We ran GGA-PBEsol on the (11-20) K4HgP2 surface in No. 166 (11.2 Å thick film) and found that its ionization energy is 2.73 eV.